Zn lattice-matched in-plane to an Os(0001) substrate | RPBE (remark: the same calculation in r2SCAN+rVV10 missed its lab check on wetting) | energy change per atom on transferring metal from its unstrained bulk to monolayer 1 (negative when it wets): -0.73 eV | ΔEf (ML 2) per atom vs. unstrained bulk metal: -0.13 eV | ΔEf (ML 3) per atom vs. unstrained bulk metal: -0.04 eV | change in surface energy on adding the first monolayer, relative to the bulk metal: -1.78 J/m^2 | binding energy per atom of the first monolayer relative to free atoms (positive = bound): 1.47 eV | subsurface burial energy of the first monolayer, per atom (negative if burial is favored): 1.20 eV